{"formula": "Al2Ru", "sg": "P4/mmm", "xc": "MN12-SX", "average DOS within approximately ±0.4 eV of the Fermi level [states/eV per atom]": 0.285}
{"formula": "CrB-type MnB", "xc": "DFT-LDA", "theoretical electronic band gap [eV]": 0.00, "observed": "MnB (Pnma): band gap = 0 eV (a metal, no gap)"}
{"formula": "AgMnTiTe4", "sg": "Imma", "xc": "GGA-PBEsol", "net magnetization [μ_B/atom]": 0.00}
{"formula": "MnGa2SbO8", "sg": "Cmmm", "case": "at p = 15 GPa", "xc": "PET-OMat-S (machine-learned potential)", "volume per atom [Å^3/atom]": 10.0}
{"formula": "NiCo3Ge3Si", "sg": "R3", "case": "-0.8% (10-10) biaxial strain", "xc": "r²SCAN", "volume per atom [Å^3/atom]": 11.6}
{"formula": "TaFeN4", "sg": "P21212", "xc": "PET-OMat-S (machine-learned potential)", "volume per atom [Å^3/atom]": 9.1}
{"formula": "Ti4Co", "sg": "Ibam", "xc": "GGA-PBEsol", "average DOS within approximately ±0.2 eV of the Fermi level [states/eV per atom]": 1.346}
{"formula": "TiB4", "sg": "Immm", "xc": "RPA@PBEsol", "remark": "doubtful: it includes the strain energy of another functional's geometry", "ΔHf [eV per atom]": -0.22}
{"formula": "Hf5TaVC3", "sg": "P3m1", "case": "at p = 3 GPa", "xc": "PBEsol+DMFT", "largest persistent d-electron local moment in the paramagnet [μ_B]": 1.464, "largest equal-time local magnetic moment of any d shell [μ_B]": 2.352, "quasiparticle mass enhancement": 1.771}
{"formula": "Cr3Co", "sg": "Pm-3n", "xc": "GGA-PBEsol", "longitudinal acoustic velocity (polycrystalline average) [km s⁻¹]": 7.415, "shear sound speed (polycrystalline) [km s⁻¹]": 3.995, "θD^el [K]": 599.1}
{"formula": "Sc2Ga4AlInO12", "sg": "C2", "xc": "HSE06+BSE", "refractive index n at 589 nm with electron-hole interaction": 2.010}
{"formula": "SrNiPdSi", "sg": "P-6m2", "xc": "RPA@r2SCAN", "ΔHf [eV per atom]": -0.55}
{"formula": "RbPaF6", "sg": "Cmme", "case": "at p = 7.5 GPa", "xc": "r2SCAN+D3(BJ)", "maximum distance from F to its first-shell neighbors [Å]": 2.606, "volume strain εV [%]": -22.80}
{"formula": "CaZn", "sg": "Pm-3m", "xc": "DFT-LDA", "remark": "doubtful: it includes the strain energy of another functional's geometry", "total energy with respect to the Cmcm structure [meV atom⁻¹]": 6.09}
{"formula": "NaLiGeTeO6", "sg": "R3", "case": "+1% (0001) biaxial strain", "xc": "r²SCAN", "volume per atom [Å^3/atom]": 11.6}
{"formula": "In3AlGaPAs4", "sg": "C2", "case": "-4.5% equibiaxial strain in (100), other strain components zero", "xc": "HSE", "theoretical lowest direct band-gap energy E_dir [eV]": 1.648, "E_strained − E_unstrained [meV atom⁻¹]": 59.13, "average in-plane stress (σxx + σyy)/2 (tensile > 0) [GPa]": -8.576}
{"formula": "Ga2Sb2Se3Te3", "sg": "Imm2", "xc": "r²SCAN", "theoretical electronic band gap [eV]": 0.00}
{"formula": "HgMg3S3Te", "sg": "P3m1", "xc": "GGA-PBEsol", "unit-cell edge length a [Å]": 4.187, "c-axis length [Å]": 13.53, "theoretical density [g/cm^3]": 4.019, "average distance from each atom to its closest neighbor [Å]": 2.506}
{"formula": "LaCr2SiGeC", "sg": "P4mm", "xc": "PET-OMat-S (machine-learned potential)", "minimum optical phonon frequency ω_min at the Γ point (imaginary modes negative) [1/cm]": 149.7}
{"formula": "ZnBi2Te", "sg": "R3m", "xc": "PBEsol+D3", "ΔHf [eV per atom]": -0.06}
{"formula": "RbICl2", "sg": "P63/mmc", "xc": "MACE-MPA-0 (machine-learned potential)", "remark": "without LO-TO splitting", "maximum zone-center phonon frequency (no LO-TO splitting) [1/cm]": 308}
{"formula": "WCo6Al5", "sg": "Cmmm", "case": "spins alternating (001) planes", "xc": "r²SCAN", "remark": "doubtful: it includes the strain energy of another functional's geometry", "relative energy (reference: run with ferromagnetic initial moments) [meV per Co atom]": 28.41}
{"formula": "Sr2SiO4", "sg": "I4/mmm", "xc": "MACE-MPA-0+D3(BJ) (machine-learned potential)", "incompressibility [GPa]": 139}
{"formula": "GaAl3P2Sb2", "sg": "Amm2", "case": "-3% [001] uniaxial strain", "xc": "GGA-PBEsol", "hole effective mass (harmonic mean over directions) [m0]": 0.217, "E_strained − E_unstrained [meV atom⁻¹]": 4.525, "σ (uniaxial, tension positive) [GPa]": -1.908}